Formula	Symmetry	Theory	Result
C10H14N2O5	P1	r2SCAN+rVV10 shifted to the HSE06 gap	E_onset (direct absorption, α = 1/μm) 4.45 eV; theoretical absorption onset relative to the band gap 0.01 eV; E_onset (direct absorption, α = 10/μm) 4.49 eV; coefficient of direct absorption for 589 nm light 0.00 per μm; ideal solar cell efficiency for a 0.5 μm thick absorber with direct absorption only 0.0 %
VCoO4	C2/m	HSE06	theoretical band-gap energy 3.3 eV
Sn2Al3RuSc3	P-62m	r2SCAN	electronic density of states at the Fermi level N(EF) 0.28 per eV per atom
Y6Ge2AsSe3	C2/m	r2SCAN+rVV10	average Y Bader charge 1.77 e; average Ge Bader charge -2.10 e; average As Bader charge -1.91 e; average Se Bader charge -1.50 e